[GGA-PBE] Sr₂RuPbO₆ (I4/m, No. 87): formation enthalpy = -1.8 eV per atom
[GGA-PBEsol] ErNbS₄ (I4̄m2, No. 119): formation enthalpy = -0.9 eV per atom
[revPBE] WPbSi₂O₈ (Pmmm, No. 47) (remark: doubtful: it includes the strain energy of another functional's geometry): formation enthalpy = -1.5 eV per atom
[PET-MAD-S 1.6+D3(BJ) (machine-learned potential)] AsTaF8 (Cmmm): formation enthalpy = -2.7 eV per atom
[GGA-PBE] NiCuSi₂ (Pmn2₁, No. 31) (remark: doubtful: it includes the strain energy of another functional's geometry): formation enthalpy = -0.2 eV per atom
[DFT-LDA] Ge3S2Se (P-3m1): formation enthalpy = -0.3 eV per atom
[SevenNet-0 (machine-learned potential)] TaNbMoP₃ (R3, No. 146): formation enthalpy = -0.8 eV per atom
[GGA-PBEsol] β-Ge₃N₄ (P6₃/m, No. 176), initialized in the P63/m phase: formation enthalpy = -0.2 eV per atom [experimental value: Ge3N4 (phase not stated): formation enthalpy = -65.3 kJ/mol (298 K)]
[GGA-PBEsol] ordered Cd₀.₈Hg₀.₂Se (P3m1, No. 156): formation enthalpy = -0.5 eV per atom
[GGA-PBEsol] Al₃P₂As (Imm2, No. 44): formation enthalpy = -0.5 eV per atom
[vdW-DF] Au₃In (P3̄m1, No. 164): formation enthalpy = 0.0 eV per atom
[GGA-PBEsol] FeCo₃B₄ (Cm, No. 8): formation enthalpy = -0.5 eV per atom